Computed values

[r²SCAN+SOC] monoclinic HfZrW2C4 (P2/m, no. 10): formation energy = -0.53 eV/atom
[HSE06] tetragonal YRh2Al2 (I4/mmm, no. 139): formation energy = -1.03 eV/atom
[r²SCAN+rVV10] monoclinic SrMgSCl2 (P2/m, no. 10): formation energy = -2.31 eV/atom
[LDA] MgBeSi2As4 (I-4): formation energy = -0.21 eV/atom
[rev-vdW-DF2] hexagonal NbMo3S2Se6 (P-6m2, no. 187): formation energy = -0.80 eV/atom
[HSE06] tetragonal Tl2TeCl4Br2 (I4/mmm, no. 139): formation energy = -0.79 eV/atom
[PET-OMat-S (machine-learned potential)] PtCu2 (P-3m1): formation energy = -0.11 eV/atom
[PET-OMat-S (machine-learned potential)] trigonal La9Co2Sn3 (P-3m1, no. 164): formation energy = -0.45 eV/atom